## TaFeRh2 (P4/mmm)
DFT-r2SCAN results
remark: doubtful
formation energy: -0.45 eV per atom

## NbAu (Cmme)
PET-OMAD-S (machine-learned potential) results
formation energy: -0.12 eV per atom

## Ti₂Al (P6₃/mmc)
DFT (LDA) results
formation energy: -0.32 eV per atom

## Y₂IrAuC (P4/mmm)
DFT-PBEsol results
formation energy: -0.72 eV per atom

## Ga2GeTe (I-42d)
PET-MAD-S 1.6 (machine-learned potential) results
formation energy: -0.25 eV per atom

## Ge₃C (P6̄m2)
optB86b-vdW results
remark: doubtful: it includes the strain energy of another functional's geometry
formation energy: 0.57 eV per atom

## HfPtSi (F-43m)
DFT-r2SCAN results
formation energy: -1.13 eV per atom

## HfNbSi (Ima2)
OFR2 results
formation energy: -0.68 eV per atom